First-principles data

When CsSb2 (No. 12) is calculated with r2SCAN+rVV10, the n(Cs 5p) per atom summed over filled states is 6.0, the barycentre of the filled part of the Cs 5p band referenced to the valence band edge Ev is -9.61 eV, the n(Sb 5s) per atom summed over filled states is 1.7, the barycentre of the filled part of the Sb 5s band referenced to the valence band edge Ev is -9.07 eV, the n(Sb 5p) per atom summed over filled states is 3.5 and the barycentre of the filled part of the Sb 5p band referenced to the valence band edge Ev is -2.44 eV.